First-principles data

compound & symmetry & functional & average volume per atom [Å³ per atom] \\
\hline
ScNbMnFe & F-43m & PBEsol & 14.1 \\
PbMgSeTe & Pmn2_1 & PBEsol & 29.4 \\